Computed values

At the r²SCAN+rVV10 level, 1T-HfS₂ monolayer, free-standing, with adjacent upper-face and lower-face S vacancies at minimum separation and one Zn atom (remark: not checked against measurements) shows a barrier to pass through the sheet from where it lands of 0.89 eV.

At the RPBE on r²SCAN+rVV10 geometries level, Cs single atom on pristine 1H-phase MoSe₂ monolayer, free-standing (remark: not checked against measurements) shows a barrier to pass through the sheet from where it lands of 10.84 eV.